At the r2SCAN + spin-orbit coupling level, triclinic C10H24Ga2I6P2 (P-1, triclinic) shows a hole-band spin splitting of 0.00 meV, a valence-band spin-splitting strength α_v of 0.00 eV Å, a spin-orbit-induced spin splitting in the conduction band of 0.00 meV and a SOC-induced spin-splitting parameter α (conduction band) of 0.00 eV Å.
At the r2SCAN + spin-orbit coupling level, monoclinic C9H11N3O2 (Cc, monoclinic) shows a hole-band spin splitting of 0.00 meV and a spin-orbit-induced spin splitting in the conduction band of 0.00 meV.
According to r2SCAN + spin-orbit coupling, orthorhombic O4SbTl (Cmmm, orthorhombic) has a hole-band spin splitting of 0.00 meV, a valence-band spin-splitting strength α_v of 0.00 eV Å, a spin-orbit-induced spin splitting in the conduction band of 0.00 meV and a SOC-induced spin-splitting parameter α (conduction band) of 0.00 eV Å.
At the r2SCAN + spin-orbit coupling level, monoclinic Ba2GaSe4 (P21/c, monoclinic) shows a hole-band spin splitting of 0.00 meV, a valence-band spin-splitting strength α_v of 0.00 eV Å, a spin-orbit-induced spin splitting in the conduction band of 0.00 meV and a SOC-induced spin-splitting parameter α (conduction band) of 0.00 eV Å.